Task: estimate the r2SCAN result for the Pt<sub>Ni</sub> defect (site 3 of 3) in CuNiS<sub>2</sub> (space group P3m1, #156) (1 out of 9).
Answer: density of states within about 0.4 eV of the Fermi level 0.460 states/eV per atom